TASK run on a Ge vacancy near the interface of SiO2 on Si0.75Ge0.25(110) strained to Si, 2.9 Å into the Si0.75Ge0.25 from interface 1, at a site bonded to 1 Ge + 3 Si (remark: one site in one model; one charge is only metastable; a nearby site is lower; a lower state of another sort isn't counted; not converged with the cell's size; the same calculation in HSE06 missed its lab check) finished: +1/0 CTL relative to the Si0.75Ge0.25 VBM = -0.40 eV